Within r²SCAN+rVV10, CuSn(NH3)2(OH)6 in P-1 is found to have an elastic constant C11 of 83.8 GPa, an elastic constant C12 of 23.3 GPa, an elastic constant C13 of 21.7 GPa, an elastic constant C22 of 83.3 GPa, an elastic constant C23 of 27.4 GPa and an elastic constant C33 of 81.7 GPa.
La2CoCrO6 in P21/c was studied in r²SCAN+U, where its elastic constant C44 equals 85.9 GPa, its elastic constant C55 equals 99.5 GPa, its elastic constant C66 equals 102 GPa, its elastic constant C15 equals 0.2 GPa, its elastic constant C25 equals 4.0 GPa and its elastic constant C35 equals -4.0 GPa.
Within r²SCAN, Ag6AuIn in P-6m2 is found to have an elastic constant C11 of 148 GPa, an elastic constant C12 of 89.2 GPa, an elastic constant C13 of 74.0 GPa, an elastic constant C33 of 167 GPa and an elastic constant C44 of 24.9 GPa.
Within r²SCAN, LaMgPt2Al2 in P-3m1 is found to have an elastic constant C11 of 185 GPa, an elastic constant C12 of 92.0 GPa, an elastic constant C13 of 69.8 GPa, an elastic constant C33 of 123 GPa, an elastic constant C44 of 19.4 GPa and an elastic constant C14 of 5.0 GPa.
lithium tungstate-I was studied in r²SCAN, where its elastic constant C11 equals 70.1 GPa, its elastic constant C12 equals 40.0 GPa, its elastic constant C13 equals 26.6 GPa, its elastic constant C33 equals 94.1 GPa, its elastic constant C44 equals 17.8 GPa and its elastic constant C14 equals 0.4 GPa.
AgCo2F12 in P-1 was studied in r²SCAN+U+rVV10, where its elastic constant C44 equals 20.8 GPa, its elastic constant C55 equals 23.4 GPa, its elastic constant C66 equals 17.0 GPa, its elastic constant C14 equals -3.6 GPa, its elastic constant C15 equals 0.9 GPa and its elastic constant C16 equals -1.6 GPa.
Within r²SCAN, ZrNbP in Pnma is found to have an elastic constant C11 of 316 GPa, an elastic constant C12 of 141 GPa, an elastic constant C13 of 87.3 GPa, an elastic constant C22 of 286 GPa, an elastic constant C23 of 113 GPa and an elastic constant C33 of 336 GPa.
Within r²SCAN+U+rVV10, C5H11MnNO6 in Cc is found to have an elastic constant C44 of 13.8 GPa, an elastic constant C55 of 12.9 GPa, an elastic constant C66 of 9.7 GPa, an elastic constant C15 of 5.8 GPa, an elastic constant C25 of -5.1 GPa and an elastic constant C35 of -3.0 GPa.
YRhPt4 in Cmmm was studied in r²SCAN, where its elastic constant C44 equals 77.9 GPa, its elastic constant C55 equals 72.4 GPa and its elastic constant C66 equals 79.9 GPa.
Within r²SCAN, Y6ZnSi2S14 in P3 is found to have an elastic constant C11 of 123 GPa, an elastic constant C12 of 45.3 GPa, an elastic constant C13 of 58.2 GPa, an elastic constant C33 of 79.4 GPa, an elastic constant C44 of 44.1 GPa and an elastic constant C14 of 2.9 GPa.
Y6Mg5Au in Cmmm was studied in r²SCAN, where its elastic constant C44 equals 41.3 GPa, its elastic constant C55 equals 42.6 GPa and its elastic constant C66 equals 14.4 GPa.
Within r²SCAN, BaSr8In2 in C2/m is found to have an elastic constant C44 of 13.5 GPa, an elastic constant C55 of 6.3 GPa, an elastic constant C66 of 15.3 GPa, an elastic constant C15 of -1.1 GPa, an elastic constant C25 of 0.9 GPa and an elastic constant C35 of 1.0 GPa.
Within r²SCAN, Cu2AuF6 in P-1 is found to have an elastic constant C24 of -2.7 GPa, an elastic constant C25 of 0.9 GPa, an elastic constant C26 of 6.9 GPa, an elastic constant C34 of -1.4 GPa, an elastic constant C35 of -4.5 GPa and an elastic constant C36 of 6.7 GPa.
Within r²SCAN, Ti2Ni2Zn3 in R-3m is found to have an elastic constant C11 of 223 GPa, an elastic constant C12 of 106 GPa, an elastic constant C13 of 77.4 GPa, an elastic constant C33 of 222 GPa, an elastic constant C44 of 29.7 GPa and an elastic constant C14 of 14.0 GPa.
TmCo12B6 in R-3m was studied in r²SCAN, where its elastic constant C11 equals 360 GPa, its elastic constant C12 equals 164 GPa, its elastic constant C13 equals 129 GPa, its elastic constant C33 equals 393 GPa, its elastic constant C44 equals 130 GPa and its elastic constant C14 equals -24.2 GPa.
SrRuF6 in P-1 was studied in r²SCAN, where its elastic constant C24 equals 6.0 GPa, its elastic constant C25 equals 5.5 GPa, its elastic constant C26 equals 1.2 GPa, its elastic constant C34 equals 4.2 GPa, its elastic constant C35 equals 4.1 GPa and its elastic constant C36 equals 4.3 GPa.
LaZrTa3O11 in C2 was studied in r²SCAN, where its elastic constant C44 equals 83.1 GPa, its elastic constant C55 equals 83.6 GPa, its elastic constant C66 equals 49.1 GPa, its elastic constant C15 equals -1.4 GPa, its elastic constant C25 equals 1.5 GPa and its elastic constant C35 equals 0.0 GPa.
Mn3Pt4Cu in Pmmm was studied in r²SCAN, where its elastic constant C44 equals 116 GPa, its elastic constant C55 equals 114 GPa and its elastic constant C66 equals 112 GPa.
Hf4ZrRh5 in P4/mmm was studied in r²SCAN (remark: elastically unstable), where its elastic constant C11 equals 180 GPa, its elastic constant C12 equals 194 GPa, its elastic constant C13 equals 153 GPa, its elastic constant C33 equals 240 GPa, its elastic constant C44 equals 40.4 GPa and its elastic constant C66 equals 54.3 GPa.
Within r²SCAN, Gd3Cu4Sn4 in Immm is found to have an elastic constant C11 of 164 GPa, an elastic constant C12 of 61.4 GPa, an elastic constant C13 of 47.0 GPa, an elastic constant C22 of 147 GPa, an elastic constant C23 of 45.0 GPa and an elastic constant C33 of 166 GPa.
C9H11NOS in P-1 was studied in r²SCAN+rVV10, where its elastic constant C44 equals 6.6 GPa, its elastic constant C55 equals 9.5 GPa, its elastic constant C66 equals 5.4 GPa, its elastic constant C14 equals -0.1 GPa, its elastic constant C15 equals -0.7 GPa and its elastic constant C16 equals 2.6 GPa.
InGeF3 in P2_1/m was studied in r²SCAN+rVV10, where its elastic constant C44 equals 0.1 GPa, its elastic constant C55 equals 7.9 GPa, its elastic constant C66 equals 16.4 GPa, its elastic constant C15 equals -1.0 GPa, its elastic constant C25 equals -0.6 GPa and its elastic constant C35 equals 2.5 GPa.
Within r²SCAN+rVV10, C3H10CaCl2N2O4 in P-1 is found to have an elastic constant C45 of -1.0 GPa, an elastic constant C46 of -2.1 GPa and an elastic constant C56 of 2.0 GPa.
LaRhPdSn2 in P21/m was studied in r²SCAN, where its elastic constant C44 equals 13.2 GPa, its elastic constant C55 equals 24.5 GPa, its elastic constant C66 equals 10.0 GPa, its elastic constant C15 equals 9.1 GPa, its elastic constant C25 equals -6.7 GPa and its elastic constant C35 equals -4.4 GPa.